When CoPtNi2Si4 (space group Amm2) (Amm2 order with 50% unlike pairs) is calculated with HSE06 (remark: doubtful: it includes the strain energy of another functional's geometry), the energy relative to the I4mm order with 100% unlike pairs is -24.46 meV/atom.